## YScGaN$_{3}$ (space group P3m1, no. 156)
PET-MAD-S 1.6 (machine-learned potential) results
formation energy from the elements: -1.40 eV/atom

## TiTaCN (space group P4/mmm, no. 123)
PET-OMAD-S (machine-learned potential) results
formation energy from the elements: -1.28 eV/atom